DFT results

amorphous SiO₂ with 4.1 OH/nm², reaction [C7H5O2]* + Ru(tmm)(CO)3 → [C7H5O2]Ru(tmm)(CO)2* + CO (Ru(tmm)(CO)3 = tricarbonyl(trimethylenemethane)ruthenium) at a full inhibitor layer of benzoic acid (bound by PhCOOH + OH* → C7H5O2* + H2O; 3.4 per nm²), less one molecule per cell,, cell footprint 1.45 nm² by HSE06-D3(BJ)//r²SCAN+rVV10 (remark: not checked against measurements; an unconfirmed saddle; one patch of a glass that a learned potential made; the slab has a lower form) → transition-state energy (relative to the separated reactants) 0.98 eV, activation barrier (from the adsorbed state) 1.85 eV
Cu (100), bare, reaction MoCl5 → MoCl4* + Cl* at a full inhibitor layer of aniline (bound by aniline → C6H6N* + ½ H2; 3.9 per nm²), cell footprint 1.01 nm² by r²SCAN+rVV10 (remark: not checked against measurements; the inhibitors move aside, over an unknown barrier; the top may be a constrained point on the way into the layer) → transition-state energy (relative to the separated reactants) -0.17 eV, shift of the transition-state energy by the inhibitor (inhibited less uninhibited surface, each at its best site) 4.02 eV
W (110), bare, reaction Hf(NMe2)4 → C8H23HfN4* + H* (by C-H scission; Hf(NMe2)4 = tetrakis(dimethylamido)hafnium) at a full inhibitor layer of CF3C2H4SH (bound by CF3C2H4SH → C3H4SF3* + ½ H2; 6.1 per nm²), cell footprint 1.48 nm² by rev-vdW-DF2//r²SCAN+rVV10 (remark: not checked against measurements; from a constrained structure, not a true saddle) → transition-state energy (relative to the separated reactants) 7.85 eV, activation barrier (from the adsorbed state) 8.35 eV, shift of the transition-state energy by the inhibitor (inhibited less uninhibited surface, each at its best site) 10.89 eV
amorphous Al₂O₃ with 7.2 OH/nm², reaction GaCl3 → GaCl2* + Cl* at a full inhibitor layer of aniline (bound by aniline + OH* → C6H6N* + H2O; 4.5 per nm²), less one molecule per cell,, cell footprint 1.11 nm² by r²SCAN+rVV10 (remark: not checked against measurements; one patch of a glass that a learned potential made; the slab has a lower form; the top may be a constrained point on the way into the layer) → transition-state energy (relative to the separated reactants) -0.96 eV, shift of the transition-state energy by the inhibitor (inhibited less uninhibited surface, each at its best site) 0.86 eV
hydroxylated wurtzite ZnO(0001) (5.6 bridging OH/nm²), reaction O-[C3H9Si]* + MoO2Cl2 → O-MoOCl2(O[C3H9Si])* at a full inhibitor layer of (dimethylamino)trimethylsilane (bound by SiMe3(NMe2) + H* → SiC3H9* + C2H7N; 2.8 per nm²), less one molecule per cell,, cell footprint 1.44 nm² by optB88-vdW//r²SCAN+rVV10 (remark: not checked against measurements; an unconfirmed saddle; other bonds change too; the polar slab has an unscreened field) → transition-state energy (relative to the separated reactants) -0.01 eV, activation barrier (from the adsorbed state) 2.23 eV
amorphous HfO₂ with 6.7 OH/nm², reaction O-H* + MoCl5 → O-MoCl4* + HCl at a full inhibitor layer of acetylacetone (enol) (bound by Hacac + OH* → C5H7O2* + H2O; 3.3 per nm²), cell footprint 1.19 nm² by HSE06-D3(BJ)//r²SCAN+rVV10 (remark: not checked against measurements; from a constrained structure, not a true saddle; one patch of a glass that a learned potential made) → transition-state energy (relative to the separated reactants) -0.08 eV, shift of the transition-state energy by the inhibitor (inhibited less uninhibited surface, each at its best site) 2.28 eV
a-Si₃N₄ slab terminated by NH₂ (4.3 nm⁻²) and NH (4.3 nm⁻²), reaction N-H* + Hf(NMe2)4 → N-Hf(NMe2)3* + HNMe2 (Hf(NMe2)4 = tetrakis(dimethylamido)hafnium) at a full inhibitor layer of pinacolborane (bound by HBpin + H* → BC6H12O2* + H2; 1.7 per nm²), less one molecule per cell,, cell footprint 1.16 nm² by ωB97M-V//r²SCAN+rVV10 (remark: not checked against measurements; its edge-sharing tetrahedra may be unusually reactive; one patch of a glass that a learned potential made; the slab has a lower form) → transition-state energy (relative to the separated reactants) -1.22 eV, shift of the transition-state energy by the inhibitor (inhibited less uninhibited surface, each at its best site) -0.23 eV, reaction energy (from the separated reactants to the adsorbed products) -1.44 eV, reaction energy (from the separated reactants to the separated products) -0.72 eV
Ru (0001), bare, reaction Ru(tmm)(CO)3 → C7H5O3Ru* + H* (by C-H scission; Ru(tmm)(CO)3 = tricarbonyl(trimethylenemethane)ruthenium) at a full inhibitor layer of butyltrihydroxysilane (bound by Si(nBu)(OH)3 → SiC4H11O3* + ½ H2; 5.1 per nm²), less one molecule per cell,, cell footprint 1.57 nm² by rev-vdW-DF2//r²SCAN+rVV10 (remark: not checked against measurements; an unconfirmed saddle; the reference layer relaxed to a lower form) → transition-state energy (relative to the separated reactants) 1.15 eV, activation barrier (from the adsorbed state) 1.60 eV, shift of the transition-state energy by the inhibitor (inhibited less uninhibited surface, each at its best site) 4.18 eV
Rh (111), bare, reaction Hf(NMe2)4 → Hf(NMe2)3* + NMe2* (Hf(NMe2)4 = tetrakis(dimethylamido)hafnium) at a full inhibitor layer of aniline (bound by aniline → C6H6N* + ½ H2; 3.0 per nm²), cell footprint 0.99 nm² by rev-vdW-DF2//r²SCAN+rVV10 (remark: not checked against measurements; an unconfirmed saddle; its electronic state is in doubt; r2SCAN+rVV10's magnetism here may be an artefact; the inhibitors move aside, over an unknown barrier) → transition-state energy (relative to the separated reactants) 0.72 eV, activation barrier (from the adsorbed state) 1.67 eV, shift of the transition-state energy by the inhibitor (inhibited less uninhibited surface, each at its best site) 3.22 eV
disordered RuO₂ on Ru(0001) with an OH density of 3.8 nm⁻² (ruthenium native-oxide model), reaction Ru(chd)(CO)3 → RuC9H8O3* (in which its C bonds to the surface's O; Ru(chd)(CO)3 = tricarbonyl(1,3-cyclohexadiene)ruthenium), cell footprint 1.57 nm² by rev-vdW-DF2//r²SCAN+rVV10 (remark: r2SCAN+rVV10 missed its lab check on barriers; its electronic state is in doubt; one patch of a glass that a learned potential made) → transition-state energy (relative to the separated reactants) -0.48 eV
TiN (100), bare, reaction Ru(cymene)(chd) → Ru(chd)* + cymene* (Ru(cymene)(chd) = (1,3-cyclohexadiene)(p-cymene)ruthenium) at a full inhibitor layer of acetic acid (bound by AcOH → C2H3O2* + ½ H2; 5.6 per nm²), less one molecule per cell,, cell footprint 1.78 nm² by optB88-vdW//r²SCAN+rVV10 (remark: not checked against measurements; from a constrained structure, not a true saddle) → transition-state energy (relative to the separated reactants) 3.80 eV, activation barrier (from the adsorbed state) 5.06 eV, shift of the transition-state energy by the inhibitor (inhibited less uninhibited surface, each at its best site) 4.17 eV
bare CoSi2(111), ending in a Si-Co-Si trilayer, reaction Hf(NMe2)4 → Hf(NMe2)3* + NMe2* (Hf(NMe2)4 = tetrakis(dimethylamido)hafnium) at a full inhibitor layer of butanethiol (bound by BuSH → C4H9S* + H*; 3.6 per nm²), less one molecule per cell,, 1.10 nm² cell by rev-vdW-DF2//r²SCAN+rVV10 (remark: not checked against measurements; an unconfirmed saddle) → transition-state energy (relative to the separated reactants) 0.64 eV, activation barrier (from the adsorbed state) 1.63 eV, shift of the transition-state energy by the inhibitor (inhibited less uninhibited surface, each at its best site) 3.24 eV
Si(100)-(2×1), with one NH2 and one H on each dimer, and every NH2 on the same side of the row, reaction Si-H* + Ru(tmm)(CO)3 → Si-Ru(CO)3(tmm·H)* (Ru(tmm)(CO)3 = tricarbonyl(trimethylenemethane)ruthenium) at a full inhibitor layer of butanethiol (bound by BuSH + NH2* → C4H9S* + NH3; 3.4 per nm²), 1.18 nm² cell by rev-vdW-DF2//r²SCAN+rVV10 (remark: not checked against measurements; an unconfirmed saddle) → transition-state energy (relative to the separated reactants) 1.33 eV, activation barrier (from the adsorbed state) 1.74 eV, shift of the transition-state energy by the inhibitor (inhibited less uninhibited surface, each at its best site) 0.10 eV
native oxide of Co metal (wurtzite CoO(0001) model, 5.7 bridging OH groups per nm²), reaction MoCl5 → MoCl4* + Cl* at a full inhibitor layer of butylphosphonic acid (bound by BuPO3H2 → PC4H10O3* + H*; 2.8 per nm²), less one molecule per cell,, cell footprint 1.40 nm² by r²SCAN+rVV10 (remark: not checked against measurements; from a constrained structure, not a true saddle; its electronic state is in doubt) → transition-state energy (relative to the separated reactants) -2.34 eV, activation barrier (from the adsorbed state) 0.12 eV, shift of the transition-state energy by the inhibitor (inhibited less uninhibited surface, each at its best site) 1.74 eV